Calculated properties

When a sheet of Ga2TeSe (+3% uniaxial strain along a shortest lattice vector) is calculated with HSE06, the calculated lowest direct bandgap is 1.825 eV.
When tetragonal Pb2BiTaO6 (P4/mmm) is calculated with PBE, the average volume per atom is 16 Å3/atom.
When rhombohedral AgCu3O2 (R-3m) is calculated with AM05, the electron effective mass m* is 0.84 m0.
We ran SevenNet-l3i5 (machine-learned potential) on Hf3Ti5N8 (P4mm) and found that its average volume per atom is 11 Å3/atom.
We ran MACE-MPA-0 (machine-learned potential) on tetragonal hafnium germanate (P4/mmm) and found that its softest optical mode frequency at q = 0 (negative if unstable) is -318.5 1/cm.
When Ta3NbS10 (Cm) is calculated with SCAN (remark: doubtful: it includes the strain energy of another functional's geometry), the E_f is -0.7 eV atom⁻¹.
We ran PBEsol on orthorhombic Ta3NbC4 (Pmmm) and found that its E_f is -0.7 eV atom⁻¹.
We ran PET-OMat-S (machine-learned potential) on tetragonal Cd2TeSe (P-4m2) (biaxially strained by -3.6% in the (110) plane) and found that its total energy per atom referenced to zero strain is 11.43 meV/atom and its average in-plane stress (σxx + σyy)/2 (tensile > 0) is -1.552 GPa.
When cubic niobium-tin (Pm-3m) (applied [001]–[110] shear of +2.4%) is calculated with PBE, the average DOS within approximately ±0.2 eV of the Fermi level is 1.036 states/eV per atom, the total energy per atom referenced to zero strain is 2.375 meV/atom and the tangential stress is 1.680 GPa.
We ran LDA on trigonal YScAlN3 (P3m1) (-2.4% [1-100] uniaxial strain) and found that its cell length a is 3.107 Å, its c lattice constant is 7.683 Å, its D_calc is 5.162 g/cm^3, its mean nearest-neighbour (NN) spacing is 2.145 Å, its minimum first-shell distance around Y is 2.305 Å and its maximum first-shell bond length around yttrium is 2.329 Å.
We ran PBE on monoclinic Sn2GeSiO8 (Pm) (+1.5% biaxial strain parallel to (001), zero out-of-plane strain) and found that its reciprocal of the direction-averaged inverse hole effective mass is 1.644 m0, its total energy per atom referenced to zero strain is 6.234 meV/atom and its average in-plane stress (σxx + σyy)/2 (tensile > 0) is 6.528 GPa.
We ran SevenNet-0 (machine-learned potential) on monoclinic Ga2AlAs3 (Cm) (Cm configuration, 44% heteroatomic pairs) and found that its energy difference ΔE with respect to the Cm arrangement having 50% dissimilar-atom pairs is 0.834 meV/atom.